Computed values

RPBE//r²SCAN+rVV10 predicts that the ligand transfer F* + AlCl(CH3)2 → CH3* + AlFCl(CH3), which hands CH3 to a top Hf atom (originally bonded to 6 F) on HfOF2 in the amorphous phase (periodic surface cell, 1.39 nm² in area) (remark: not checked against measurements; one site of one small amorphous model) has an adsorption energy before reaction (negative if bound) of -0.46 eV, a reaction energy (from the separated reactants to the separated products) of 0.50 eV, a reaction energy (from the separated reactants to the adsorbed products, before desorption) of -0.62 eV and a desorption energy of the gaseous product of 1.12 eV. RPBE//r²SCAN+rVV10 gives the etch step (*Si)SiCl3 + Cl(g) → *Si• + SiCl4(g) (Cl• breaking the last Si-Si back bond; once the site has reacted with 2 Cl2) on (2×1) Si(100) with Cl on every dimer atom, one each (periodic surface cell, 1.18 nm² in area) (remark: not checked against measurements; includes the strain of a crowded layer; without the halogen atom's spin-orbit coupling) an adsorption energy before reaction (negative if bound) of -0.14 eV and a reaction energy (from the separated reactants to the separated products) of -5.95 eV. RPBE//r²SCAN+rVV10 predicts that the etch step (*O)3Si(CH3) + HF(g) → (*O)2SiF(CH3) + *OH (HF breaking the Si-O back bond) on a-SiO2 with 4.1 Si-CH3 groups/nm² (scission of the 1.66 Å bond at the Si with starting bonds Si-O 1.61, 1.64, 1.66 Å and Si-C 1.84 Å, in-plane cell area 1.45 nm²) (remark: not checked against measurements; one patch of a glass that a learned potential made; one site of one small amorphous model) has an adsorption energy before reaction (negative if bound) of -0.22 eV and a reaction energy (from the separated reactants to the product, at the best site found) of -1.69 eV. rev-vdW-DF2//r²SCAN+rVV10 gives the reaction In(CH3)3(g) + H* → In(CH3)2* + CH4(g) (exchange with a surface group; the molecule's C atom bonds to the surface group's H atom, and the rest of the molecule stays on the surface) at a surface N atom on H-terminated AlN(000-1) (H coverage of 3/4 monolayer, surface supercell of 1.00 nm²) (remark: not checked against measurements) an adsorption energy before reaction (negative if bound) of -1.52 eV, a reaction energy (from the separated reactants to the separated products) of -1.19 eV, a reaction energy (from the separated reactants to the adsorbed products, before desorption) of -1.37 eV and a desorption energy of the gaseous product of 0.18 eV. rev-vdW-DF2//r²SCAN+rVV10 gives the etch step *NH + HBr(g) → Br (held as an anion, near the surface but with no covalent bond to it) + *NH-H (HBr splitting its H-Br bond) on TiN(111), with a full layer of NH in the places of the next N (periodic surface cell, 0.93 nm² in area) (remark: not checked against measurements) an adsorption energy before reaction (negative if bound) of -0.32 eV and a reaction energy (from the separated reactants to the product) of -0.89 eV. HSE06-D3(BJ)//r²SCAN+rVV10 gives the reaction SiH4(g) → SiH3* + H* (dissociative adsorption) at the two atoms of one dimer (bare Si and bare Si) on clean Si(001)-2×1, with one C atom in the nearest like top site that isn't bonded to the site (2.36 nm² cell) (remark: not checked against measurements) an adsorption energy before reaction (negative if bound) of -0.46 eV and a reaction energy (from the separated reactants to the product) of -2.35 eV. RPBE//r²SCAN+rVV10 predicts that the etch step HBr(g) → Br (on 1 Ti) + H (on 1 O) (HBr splitting its H-Br bond, starting over Ti and O) on fluorinated anatase TiO2(001), with 4.7 terminal F per nm² (periodic surface cell, 1.28 nm² in area) (remark: not checked against measurements) has an adsorption energy before reaction (negative if bound) of 0.09 eV and a reaction energy (from the separated reactants to the product) of 0.04 eV. r²SCAN+rVV10 gives the etch step (*Ge)(*GeH)2GeH + HCl(g) → (*Ge)(*GeH)GeHCl + *GeH2 (HCl breaking the Ge-Ge chain bond) on Ge(110) surface with each topmost Ge atom bonded to one H atom (simulation box with 1.36 nm² in-plane area) (remark: not checked against measurements) an adsorption energy before reaction (negative if bound) of -0.15 eV and a reaction energy (from the separated reactants to the product) of 0.40 eV. rev-vdW-DF2//r²SCAN+rVV10 predicts that the etch step (*Ge)2(*SiH)GeH + H2O2(g) → (*Ge)(*SiH)GeH(OH) + *Ge(OH) (H2O2 breaking the Ge-Ge back bond) on Si0.5Ge0.5(100)-2×1 capped with one H per dimer atom (periodic surface cell, 1.22 nm² in area) (remark: not checked against measurements; one random arrangement of the alloy) has an adsorption energy before reaction (negative if bound) of -0.27 eV and a reaction energy (from the separated reactants to the product, at the best site found) of -2.77 eV. r²SCAN+rVV10 predicts that the reaction W(CO)6 → W(CO)5* + CO* (dissociative adsorption) on clean Cu(111) (slab model with a 0.88 nm² lateral cell) (remark: not checked against measurements) has an adsorption energy before reaction (negative if bound) of -0.52 eV and a reaction energy (from the separated reactants to the product) of -1.82 eV. RPBE//r²SCAN+rVV10 predicts that the reaction O-Si(SiCl3)Cl2* + H2O → O-Si(SiCl3)Cl(OH)* + HCl (co-reactant's ligand exchange; following O-H* + Si2Cl6 → O-Si(SiCl3)Cl2* + HCl; the grafted Si is bonded to one O of the surface; SiCl3 = trichlorosilyl) on amorphous InGaZnO4 with 6.9 OH per nm² (1.16 nm² cell) (remark: not checked against measurements; one patch of a glass that a learned potential made) has an adsorption energy before reaction (negative if bound) of -0.09 eV, a reaction energy (from the separated reactants to the separated products) of 0.01 eV, a reaction energy (from the separated reactants to the separated products, at the best site found) of -0.31 eV, a reaction energy (from the separated reactants to the adsorbed products, before desorption) of -0.01 eV and a desorption energy of the gaseous product of 0.02 eV. HSE06-D3(BJ)//r²SCAN+rVV10 with a CCSD(T) cluster correction predicts that the etch step (*N)2(*NH)Si(NH2) + FNO(g) → (*N)2(*NH)SiF + NH2(NO)(g) (FNO replacing NH2) on β-Si3N4(0001) surface with 6.0 NH2 and 6.0 NH groups per nm² (periodic surface cell, 1.50 nm² in area) (remark: not checked against measurements) has an adsorption energy before reaction (negative if bound) of -0.11 eV, a reaction energy (from the separated reactants to the separated products) of -1.57 eV, a reaction energy (from the separated reactants to the adsorbed products, before desorption) of -2.08 eV and a desorption energy of the gaseous product of 0.52 eV. ωB97M-V//r²SCAN+rVV10 predicts that the etch step *Ga + *OH + HF(g) → *Ga-F + H2O(g) (HF turning OH into H2O) on (0001)-oriented GaN whose top Ga sites are 75% OH-covered and otherwise H2O-covered (periodic surface cell, 1.05 nm² in area) (remark: not checked against measurements; the polar slab has an unscreened field; the surface is metastable, as it has a lower form) has an adsorption energy before reaction (negative if bound) of -0.73 eV, a reaction energy (from the separated reactants to the separated products) of -0.24 eV, a reaction energy (from the separated reactants to the separated products, at the best site found) of -0.31 eV, a reaction energy (from the separated reactants to the adsorbed products, before desorption) of -0.68 eV and a desorption energy of the gaseous product of 0.43 eV. RPBE//r²SCAN+rVV10 gives the ligand transfer F* + Hhfac → hfac* + HF, which hands hfac to a top Zr atom (originally bonded to 5 F and 3 O) on fluorinated (-111)-oriented slab of monoclinic ZrO2 with 18.0 × 10¹⁴ fluorine atoms per cm² (periodic surface cell, 1.33 nm² in area) (remark: not checked against measurements; the starting site has a lower form; the surface is metastable, as it has a lower form) an adsorption energy before reaction (negative if bound) of 0.48 eV, a reaction energy (from the separated reactants to the separated products) of 1.23 eV and a reaction energy (from the separated reactants to the adsorbed products, before desorption) of 2.07 eV. HSE06-D3(BJ)//r²SCAN+rVV10 gives the ligand transfer F* + SiCl2(CH3)2 → Cl* + SiFCl(CH3)2, which hands Cl to a top Mg atom (originally bonded to 5 F) on (110) surface of MgF2 (periodic surface cell, 1.58 nm² in area) (remark: not checked against measurements) an adsorption energy before reaction (negative if bound) of -1.10 eV and a reaction energy (from the separated reactants to the adsorbed products, before desorption) of -0.99 eV. ωB97M-V//r²SCAN+rVV10 predicts that the ligand transfer F* + Sn(acac)2 → acac* + SnF(acac), which hands acac to a top Al atom (originally bonded to 2 O and 2 F) on non-crystalline Al2O3 with 7.2 F atoms per square nanometre (periodic surface cell, 1.11 nm² in area) (remark: not checked against measurements; one patch of a glass that a learned potential made; the surface is metastable, as it has a lower form) has an adsorption energy before reaction (negative if bound) of -2.18 eV, a reaction energy (from the separated reactants to the separated products) of -0.75 eV, a reaction energy (from the separated reactants to the adsorbed products, before desorption) of -2.44 eV, a desorption energy of the gaseous product of 1.68 eV and a reaction energy (from the separated reactants to the separated products, in the surface's lowest form found) of -0.99 eV.